crystal; symmetry; case; functional; remark; result
ordered Ta₀.₂₅Nb₀.₇₅Au₂; Immm, no. 71; -; PBEsol; -; bulk modulus B 210 GPa
Ti2Se3; P21/m; (010) surface, 5.3 Å film; HSEsol; doubtful: this k-mesh is coarse for a metal; E_vac − E_CBM 4.67 eV